A Ga atom (bonded to 5 O; 3.84 Å from the defect) at interstitial H (charge -1; as a hydroxyl; nearest metals Zn at 2.2 Å, Ga at 2.3 Å, Zn at 2.5 Å, Zn at 2.6 Å and Zn at 2.7 Å) in a-GaZnO (Ga:Zn = 1:5) was studied in HSE06 on r2SCAN geometries (remark: such values missed their lab check; a learned potential made the glass; metals trap two of the electrons, and in HSE06 such forms are almost never as stable as charge +1; includes a lasting rearrangement of the glass), where its ⁷¹Ga quadrupolar coupling constant C_Q equals 5.6 MHz.

Within DD-r2SCAN + one-dimensional multiphonon theory with HSE06 coupling, interstitial hafnium (Hf_{i}) in monoclinic HfO2 (net magnetization 1 μB (q = +1), 0 μB (q = 0), metastable geometry for q = 0) (remark: near or past the s-wave limit, so it only shows fast capture; such values missed their lab check badly, and real capture can be far faster) is found to have a σ_n (direct multiphonon, 300 K, q = +1) of 6.5e-14 cm².

the iridium–platinum neutral-atom pair in isolation (lowest-lying electronic state obtained) was studied in scalar-relativistic r2SCAN, where its HOMO energy at 1 Å equals -5.48 eV, its HOMO energy at 1.1 Å equals -5.26 eV, its HOMO energy at 1.2 Å equals -4.72 eV, its HOMO energy at 1.3 Å equals -4.24 eV, its HOMO energy at 1.4 Å equals -3.77 eV and its HOMO energy at 1.5 Å equals -4.23 eV.

the F⁻ + NbOF2⁺ ion-pair channel of gas-phase NbOF3 under electron impact was studied in PBE0-D3(BJ)//ωB97X-D3(BJ) (remark: not checked against measurements), where its thermodynamic energy threshold E_thr at 0 K equals 11.71 eV.

Within harmonic transition-state theory on rev-vdW-DF2, the surface reaction HCN(ads) → CN(ads) + H(ads) on Al/Ni-terminated NiAl(110) initially covered with Al(CH3) at 7.5 per nm² (simulation cell of 0.94 nm² in the surface plane) (remark: this method missed its lab check on clean surfaces' barriers; an adsorbed state may be short-lived; the barrier may be too high, as the path starts above the reactants' lowest state; the saddle has no imaginary mode on a rigid slab; the layer rearranges into a higher form than its reference, and a lower one may exist; may be too fast, as any rise to the separated fragments isn't counted) is found to have a lg(k_fwd/s⁻¹) at 200 °C of -6.2, a lg(k_fwd/s⁻¹) at 300 °C of -2.7 and a lg(k_fwd/s⁻¹) at 400 °C of -0.2.

Within HSE06, w-AlN is found to have a shortest N–Al distance around N (×3) of 1.89 Å, a N–Al stretching force constant for the 3 nearest Al neighbors of 8.8 eV/Å², a separation between nitrogen and its 4th closest neighboring aluminum atom of 1.90 Å and a bond-stretching force constant k between N and its 4th closest Al atom of 7.9 eV/Å².

Within HSE06 on r2SCAN+rVV10 geometries, layered hexagonal (held flat) ZnO with Mg on 33.3% of the cation sites (clamped to the wurtzite phase's (0001) plane at +1% biaxial strain, one quasi-random Zn32Mg16O48 cell) (remark: not checked against measurements) is found to have a ΔE relative to the wurtzite film of 184.0 meV per formula unit.

Within r2SCAN ΔSCF on r2SCAN+rVV10 geometries, an O atom (bonded to C and Hf; one of 4 alike) of intact adsorbed Hf(OEt)4 on SiO2(101) (α-cristobalite, single SiOH: 4.9 nm⁻²) (at a coverage of 0.61/nm²) (remark: not checked against measurements; at best metastable, as a reacted form is lower) is found to have a core-level O 1s binding-energy shift (relative to O bonded to C and Hf in gaseous Hf(OEt)4) of 0.02 eV, an initial-state part of the O 1s shift (relative to O bonded to C and Hf in gaseous Hf(OEt)4) of 0.59 eV and a final-state (screening) part of the O 1s shift (relative to O bonded to C and Hf in gaseous Hf(OEt)4) of -0.57 eV.

Within r2SCAN+rVV10, O2 on bare, buckled-dimer Si0.5Ge0.5(100) with p(2×2) periodicity (molecularly adsorbed at 0.82 per nm²) (remark: one random arrangement of the alloy; at best metastable, as a reacted form is lower in r2SCAN+rVV10) is found to have a deformation energy of the surface of 0.47 eV, an adsorbate deformation energy of 1.70 eV, an interaction energy between the distorted adsorbate and distorted surface of -4.54 eV, a nonlocal vdW term of the adsorption energy of -0.11 eV, a ΔZPE of adsorption of 0.05 eV and a highest normal-mode wavenumber of the adsorbate in the harmonic approximation of 860 cm^-1.

Within ωB97M-V//ωB97X-D3(BJ), gas-phase fragmentation of the VO2Cl⁻ anion to VO2⁻ and atomic chlorine (remark: not checked against measurements; unsure, as CCSD(T) disagrees) is found to have a ΔE of dissociation at 0 K of 5.38 eV.

Within rev-vdW-DF2, Mo(N(CH3)2)4 adsorbed on Mo(110) precovered with 1.7 N(CH3)2 per nm² (1.75 nm² cell) (remark: this method missed its lab check on clean surfaces; an adsorbed state may be short-lived) is found to have a change in adsorption energy relative to the clean surface (positive = weaker binding) of 0.38 eV.

Within rev-vdW-DF2, CCHCHCHCHC adsorbed on Ru(10-11) (remark: this method missed its lab check) is found to have an E_f (vs. CH4(g), H2(g)) of 4.13 eV.